First-principles data

formula & symmetry & case & functional & remark & result \\
\hline
AsIrSc & P$\bar{6}$2m & 193Ir Mössbauer parameters & r²SCAN & - & QS(Ir) -1.03 mm/s; Ir-site V$_{zz}$ -6.49 ×10²¹ V/m²; η of the EFG at Ir 0.43 \\
Ba$_3$O$_7$Sr$_4$ & Immm & O-site Cl, site 4j at 0.5 0 0.36, in the growth that favours it most & r2SCAN with HSE06 band edges & further charges may be stable & defect formation energy with E$_F$ halfway between the VBM and CBM -0.15 eV \\
YCuW2O8 & P-1 & Nb on W's site, in the growth that favours it most & r2SCAN with HSE06 band edges & further charges may be stable & defect formation energy with E$_F$ halfway between the VBM and CBM -0.08 eV \\
AlGa$_2$Sb$_3$ & I$\bar{4}$m2 & - & r2SCAN+rVV10 & - & one-dimensional r.m.s. amplitude of vibration of gallium atoms at 0 K 0.045 Å; one-dimensional r.m.s. amplitude of vibration of aluminum atoms at 0 K 0.054 Å; one-dimensional r.m.s. amplitude of vibration of antimony atoms at 0 K 0.039 Å \\